cyclo[C(CCH)CHCH(O)CHCHCH](ads) + O(ads) → cyclo[C(CC)CHCH(O)CHCHCH](ads) + OH(ads) on Mo(111) | harmonic transition-state theory on RPBE//rev-vdW-DF2 | log10 of the forward rate constant in s⁻¹ (200 °C, per site at unit coverages) 3.5 | log10 of the forward rate constant in s⁻¹ (300 °C, per site at unit coverages) 5.2 | log10 of the forward rate constant in s⁻¹ (400 °C, per site at unit coverages) 6.4 | log10 of the backward rate constant in s⁻¹ (300 °C, per site at unit coverages) 3.0